Calculated properties

crystal	symmetry	case	method	energy relative to the unstrained cell [meV/atom]	mean in-plane stress, positive in tension [GPa]
RuCo$_{2}$NiSi$_{8}$	C2/m	ε$_{biax}$ = +1% in the (100) plane	PET-OMat-S (machine-learned potential)	1.603	2.052